compound & space group & case & theory & remark & result & experiment \\
\hline
ScTaGe$_4$ & F222, #22 & - & PET-OMat-S (machine-learned potential) & - & ΔH$_f$ -0.3 eV atom⁻¹ & - \\
InVC$_2$ & R3m, #160 & - & DFT (PBEsol) & - & cell length a 3.404 Å; lattice constant c 16.30 Å & - \\
MgO & Fm-3m & (110) surface, 7.5 Å film & r2SCAN meta-GGA & - & computed min. direct gap 2.412 eV & bulk MgO (magnesia, Fm-3m): band gap = 7.8 eV \\
nickel monogermanide & - & (001) slab, slab thickness of about 9 Å & optB86b-vdW & doubtful & DOS within ~0.2 eV of E$_F$ 0.508 states/eV per atom & - \\